DFT results

Task: estimate the DFT-HSE06 result for substitutional C on the Si sublattice with added H, close to the interface of SiO<sub>2</sub> on 4H-SiC(11-20) (2.3 Å deep in the 4H-SiC, measured from interface 1) (remark: one site in one model; this method missed its lab check).
Answer: position of the 0/-1 charge transition level relative to the valence-band maximum of 4H-SiC 2.70 eV

Task: estimate the DFT-r2SCAN result for a vacant C site near the interface of Al<sub>2</sub>O<sub>3</sub> on 4H-SiC(0001) (interface 1: Al<sub>2</sub>O<sub>3</sub> on Si-face 4H-SiC(0001), depth in SiC: 1.4 Å, nearest neighbors of site: 4 Si) (remark: one site in one model; a metastable level in HSE06; the same calculation in HSE06 missed its lab check).
Answer: position of the -1/-2 charge transition level relative to the valence-band maximum of 4H-SiC 2.34 eV